* Rh (Fm-3m), Sb on Rh's site at the 1/2⟨110⟩ 60° dislocation, Burgers vector 1/2⟨110⟩, line along ⟨110⟩, glide plane (111), one defect per 8.0 Å of line: PBEsol (remark: the same calculation in r2SCAN missed its lab check in other metals) defect–dislocation binding energy, positive for attraction 0.65 eV
* gaseous Ni(NH2)2, name: diamidonickel: CCSD(T)//ωB97X-D3(BJ) (remark: not checked against measurements; a ground state's spin is unsure) first adiabatic ionization energy 8.37 eV
* SiMe4 adsorbed on β-Si3N4(0001) with 6.0 F and 6.0 NH per nm², coverage 0.67 per nm², intact: r2SCAN+rVV10 deformation energy of the substrate 0.01 eV, adsorbate preparation energy 0.01 eV, E$_{int}$ between the deformed adsorbate and surface -0.39 eV, ΔE$_{c}$,nl on adsorption (nonlocal dispersion term) -0.28 eV
* Ge-substituted Pca2₁ Hf$_{0.5}$Zr$_{0.5}$O$_{2}$, 6.25% of cation sites, (001) film at +1% biaxial strain, one quasi-random Hf15Zr15Ge2O64 cell: r2SCAN+rVV10 crystal density 7.978 g/cm³, effective polar optical phonon frequency 284 cm⁻¹
* gas-phase reaction GeHCl$_{2}$⁻ → GeCl$_{2}$⁻ + H: ωB97M-V//ωB97X-D3(BJ) (remark: not checked against measurements) dissociation energy at 0 K 2.86 eV
* freestanding ZrO$_{2}$ membrane with (100) faces and 8 cation layers, derived from the tetragonal P42/nmc polymorph, indexed on a 3.6 × 3.6 × 5.2 Å cell, with 1 HF taken up on each face per 37 Å² cell: LDA on r2SCAN+rVV10 geometries (remark: not checked against measurements; sensitive to the arrangement of H) vacuum-level difference ΔE$_{vac}$ between the two sides (absolute value) 0.00 eV
* MgPd5P (P4/mmm), (111) top surface, current in that plane and perpendicular to [1-10], single crystal with fully diffuse surfaces: r2SCAN + a Boltzmann size-effect model (remark: not checked against measurements; its bulk resistivity comes from a calculation that missed its lab check) resistivity of a 5 nm wide square wire at 295 K 35.0 μΩ cm, resistivity of a 10 nm wide square wire at 295 K 22.1 μΩ cm, resistivity of a 20 nm wide square wire at 295 K 15.6 μΩ cm
* the gas-phase reaction SiMe2(NMe2)2 → SiHMe2(NMe2) + MeN=CH2: ωB97M(2)//PBE0-D3(BJ) (remark: not checked against measurements) ΔH‡ (298 K), one step 330.3 kJ mol⁻¹
* B at the Mo(110)/Ru(0001) coincidence interface, most stable interstitial site, one solute atom per 1.05 nm², matched at 15:16 surface cells, rotated by 24.7°, Ru strained by 3% and 0.9%: r2SCAN (remark: not checked against measurements; an idealized interface, with no sites tried inside the Ru) solute segregation energy, referenced to an interstitial site in bulk Mo (negative values favour segregation) -1.99 eV
* Ta(CH3)(NH3)Cl2 adsorbed on N-terminated ε-TaN(10-11): optB88-vdW//rev-vdW-DF2 (remark: the same calculation in rev-vdW-DF2 missed its lab check; some starts fell apart, so it may be short-lived) formation energy referenced to solid Ta and gas-phase CH$_{4}$, HCl, NH$_{3}$ and H$_{2}$ -4.88 eV
* gaseous ZrCl2I, name: dichloroiodozirconium: ωB97M-V//ωB97X-D3(BJ) vertical IE 7.92 eV
* cyclo[C(C(CH)(CH$_{2}$))CCHC(CH$_{3}$)CHCH](ads) + O(ads) → cyclo[C(C(CH)(CH$_{2}$))CCHC(CH$_{2}$)CHCH](ads) + OH(ads) on Ru(10$\bar{1}$5): RPBE//rev-vdW-DF2 (remark: not checked against measurements) reaction energy E$_{rxn}$, non-interacting separate adsorbates 0.06 eV
* cubic ruthenium aluminide (No. 221), Si on the Ru site: optB86b-vdW on r2SCAN geometries (remark: not checked against measurements) Si impurity formation energy, referenced to bulk Si and bulk Ru 0.71 eV
* CuAl2 (I4/mcm), Al migration by the vacancy mechanism, self-diffusion, rich limits set by the pure elements or spontaneous vacancies, ignoring other compounds: PBEsol on r2SCAN geometries (remark: the same calculation in r2SCAN missed its lab check; diffusion in real samples may be far faster) diffusion activation energy at the equilibrium vacancy concentration under Cu-rich conditions 1.78 eV, diffusion activation energy at the equilibrium vacancy concentration under Al-rich conditions 2.04 eV
* gas-phase reaction TiEt(NMe2)3 → TiEt(NMe2)2 + NMe2: ωB97M-V//PBE0-D3(BJ) (remark: not checked against measurements; unsure, as CCSD(T) disagrees) bond dissociation enthalpy at 298 K 330.9 kJ mol⁻¹, free energy change ΔG for the reaction at 298 K, 1 bar 270 kJ mol⁻¹, free energy change ΔG for the reaction at 500 K, 1 bar 229 kJ mol⁻¹, free energy change ΔG for the reaction at 700 K, 1 bar 188 kJ mol⁻¹
* silicon (100) surface, 2×1 dimer reconstruction, with one chlorine atom on each dimer atom, reaction SiHCl3 → SiHCl2* + Cl* (opening one of the surface's Si-Si bonds), 1.18 nm² cell: HSE06-D3(BJ)//r2SCAN+rVV10 (remark: not checked against measurements) reaction energy to the adsorbed products, relative to the separated reactants 1.62 eV
* clean CoSi$_{2}$(111) surface with Si–Co–Si trilayer termination, surface Co atom (bonded to H and 7 Si; 0.6 Å below the adsorbate-free surface's top heavy atom) beside reacted SiH2(NHtBu)2 (split into C8H21N2Si (on Co and Si) and H (on Co and Si)), coverage 0.91 per nm²: r2SCAN ΔSCF on r2SCAN+rVV10 geometries (remark: its lab check passed, but had no case like this; its calibration, in a metal, may not carry over; other products may be lower) binding energy E$_{b}$ of the cobalt 2p3/2 level with respect to the Fermi energy after calibration to one experimental line 778.49 eV
* C on O's site near the interface of amorphous Al2O3 on amorphous InGaZnO4, 1.2 Å into the amorphous InGaZnO4 from interface 1: HSE06 (remark: one site in one model; a metastable level; the glass itself may hold the carrier; includes a wider rearrangement of the stack; this method missed its lab check) (+2/+1) charge transition level above the VBM of amorphous InGaZnO$_{4}$ 2.57 eV
* zirconium–molybdenum neutral-atom pair in isolation, lowest electronic state found, classical scattering by the repulsive part of the potential, by centre-of-mass energy: scalar-relativistic CCSD(T) (remark: not checked against measurements; less sure, as one determinant describes the pair poorly) transport cross section at 100 eV 4.47 Å², transport cross section at 300 eV 3.00 Å², transport cross section at 1000 eV 1.71 Å²
* pseudomorphic Hf/Mg(0001), 2 monolayers: r2SCAN+rVV10 work function 4.28 eV, minimum first-layer–substrate Mg distance 3.20 Å, magnitude of the Hirshfeld spin moment per top-layer atom 0.95 μB, d-band center of the top layer relative to the Fermi level 1.69 eV
* one H2O molecule on free-standing monolayer h-BN with a divacancy: r2SCAN+rVV10 (remark: r2SCAN+rVV10 missed its lab check on the few such cases measured; the molecule can also react with the sheet) ΔE$_{ads}$ in the physisorption well (negative when bound) -0.272 eV
* cubic molybdenum (No. 229), migration of the P interstitial, under 1 bar of P2, as if the solution stayed dilute and no compound formed: PBEsol + harmonic transition-state theory on rescaled r2SCAN geometries and vibrations (remark: not checked against measurements; the barrier differs much at the rougher settings that chose the path) base-10 logarithm of the permeability in atoms per meter per second at 100 °C -23.0, base-10 logarithm of the permeability in atoms per meter per second at 400 °C -5.2, base-10 logarithm of the permeability in atoms per meter per second at 800 °C 3.0
* cubic magnesia (No. 225), Nb on the Mg site, neutral, 3 unpaired electrons, 1e20 defects/cm³: HSE06 (partly with r2SCAN force constants) + T-matrix and Boltzmann transport (remark: the same calculation in r2SCAN missed its lab check; leaves out scattering by the defect's spin or reorientation) average inverse relaxation time for phonon-defect scattering at 2 THz 1.0 ns⁻¹, average inverse relaxation time for phonon-defect scattering at 3 THz 5.6 ns⁻¹, average inverse relaxation time for phonon-defect scattering at 4 THz 23 ns⁻¹, average inverse relaxation time for phonon-defect scattering at 6 THz 180 ns⁻¹, average inverse relaxation time for phonon-defect scattering at 8 THz 69 ns⁻¹, average inverse relaxation time for phonon-defect scattering at 12 THz 130 ns⁻¹
* Cl on O's site in amorphous In-Ga-Zn oxide (In:Ga:Zn = 1:1:2), at an O site originally bonded to Ga at 1.88 Å, Zn at 2.02 Å, Zn at 2.07 Å, Zn at 2.08 Å: HISS (remark: a learned potential made the glass; not checked against measurements; one site in one model; may include the glass's own relaxation) transition level ε(+/−) measured down from the CBM -1.01 eV
* CHCHCHC adsorbate on the Si termination of TiSi(210) (axis convention b < c < a): rev-vdW-DF2 (remark: this method missed its lab check) reaction energy of formation from gaseous CH$_{4}$ and gaseous H$_{2}$ 3.94 eV
* cleavage of the Ge–Ge bond in GeH$_{2}$(GeH$_{3}$)-GeH$_{3}$ (Ge cluster model) by F⁻ in aqueous solution, 3 further explicit waters, etchant at 1 mol/L, direct path with no adduct: LC-ωPBE-D3(BJ)/SMD//B3LYP-D4 (remark: this method missed its lab check) free energy of the pre-reaction complex with respect to the isolated reactants at 25 °C 35.5 kJ mol⁻¹, free energy at 25 °C of the bond-cleaved intermediate with a new group on the centre, relative to the isolated reactants 158.0 kJ mol⁻¹, ΔG‡ of TS2 (Ge–O bond making with H transfer, 25 °C) measured from the separated reactants 171.6 kJ mol⁻¹, ΔG of the product complex vs. separated reactants (25 °C) 74.0 kJ mol⁻¹
* Ga DB (As_2O back-bonded) near Al$_{2}$O$_{3}$/In$_{0.5}$Ga$_{0.5}$As(001) with cation termination, 0.5 Å into the In0.5Ga0.5As from interface 2, the lower cation-terminated (001) face of In0.5Ga0.5As against Al2O3, total charge 0, reaction: Ga• + HCl → Ga-Cl + H: HISS (remark: one path at one site in one model; the dangling bond's spin starts on another atom; the released atom ends up bonded, not free; the products have a lower arrangement; not checked against measurements) final-state energy relative to the isolated neutral dangling bond and gas-phase HCl -1.05 eV
* LaAuSb (P63/mmc), r2SCAN structure: LAK + Boltzmann transport with a constant relaxation time (remark: the same calculation in r2SCAN missed its lab check on Hall coefficients for a constant mean free path; without dispersion, so weakly bound layers or chains may lie too far apart; its Fermi surface is small, so slight doping could change this greatly) ordinary low-field Hall coefficient R$_{H}$ for B ∥ a at 295 K (negative for electrons) 90.9 ×10⁻¹⁰ m³/C, ordinary Hall coefficient R$_{0}$ in the low-field limit (T = 295 K, H ∥ c, negative for electrons) 91.6 ×10⁻¹⁰ m³/C, 295 K ordinary Hall coeff. (low field, avg. over directions, − for electrons, + for holes) 91.1 ×10⁻¹⁰ m³/C
* ferroelectric orthorhombic (Pca2_1) Hf$_{0.5}$Zr$_{0.5}$O$_{2}$ with 1.56% uncompensated oxygen vacancies (per O site), (001) film at -2% biaxial strain, one quasi-random Hf16Zr16O63 cell, uniform polarization reversal through the tetragonal structure: r2SCAN+rVV10 (remark: not checked against measurements) polarization switching barrier 63.1 meV per formula unit, energy offset of the reversed-polarization state from the starting state, without dopant migration -0.1 meV per formula unit, P$_{s}$ = ΔP/2 along the c axis 60.9 μC/cm2
* gas-phase dissociative electron attachment e⁻ + ZrCl3(OtBu) → ZrCl2(OtBu)⁻ + Cl: B2GP-PLYP-D3(BJ)//ωB97X-D3(BJ) (remark: not checked against measurements) thermodynamic threshold energy at 0 K 4.18 eV
* low-density a-InGaZnO$_{4}$ (ρ = 5.24 g/cm³), Zn atom (neighbours O at 1.89, 1.92, 2.05 and 2.08 Å; nearest metal In at 2.92 Å; 2.36 Å from the defect) at interstitial H (charge +1; as a hydroxyl; nearest metals Zn at 2.4 Å, In at 2.5 Å, In at 2.7 Å, In at 2.7 Å and Zn at 3.6 Å): LAK ΔSCF on r2SCAN geometries (remark: not checked against measurements; a learned potential made the glass; without the cell's charged background, about 0.2 eV higher per unit of positive charge) XPS chemical shift ΔE$_{b}$ of the Zn 2p level relative to its mean in the defect-free film -0.01 eV
* otherwise H-covered Si(001)-2×1, with one Ge atom just under the site, reaction SiH2Cl2(g) → SiH2Cl* + Cl* (dissociative adsorption) at the two atoms of one dimer (bare Si and bare Si), 2.36 nm² cell: transition-state theory on ωB97M-V//r2SCAN+rVV10 (remark: r2SCAN+rVV10 missed its lab check on barriers) log10(rate/s⁻¹) per free site from the gas at 1 Torr, 400 °C 3.6, log10(rate/s⁻¹) per free site from the gas at 1 Torr, 600 °C 3.2, log10(rate/s⁻¹) per free site from the gas at 1 Torr, 800 °C 2.9, log10(rate/s⁻¹) per free site from the gas at 1 Torr, 1000 °C 2.7, log10 k (s⁻¹) for barrier crossing from the adsorbed state, 400 °C 10.9, log10 k (s⁻¹) for barrier crossing from the adsorbed state, 600 °C 11.1